We ran r2SCAN+rVV10 on a nonpolar o-phase (Pbcn) HfO₂ (010) film with 6 layers of metal ions and vacuum on both sides (orientation given for a 4.9 × 5.7 × 5.2 Å bulk cell, each surface carrying 2 adsorbed H₂O per 25 Å²) (remark: not checked against measurements; it may have no barrier to the lower form; sensitive to the arrangement of H; only metastable) and found that its mean bond length in cation layer 1 (counted from the face with the higher vacuum level) is 2.081 Å, its mean bond length in cation layer 2 (counted from the face with the higher vacuum level) is 2.081 Å, its mean bond length in cation layer 3 (counted from the face with the higher vacuum level) is 2.081 Å, its mean bond length in cation layer 4 (counted from the face with the higher vacuum level) is 2.081 Å, its mean bond length in cation layer 5 (counted from the face with the higher vacuum level) is 2.081 Å and its mean bond length in cation layer 6 (counted from the face with the higher vacuum level) is 2.081 Å.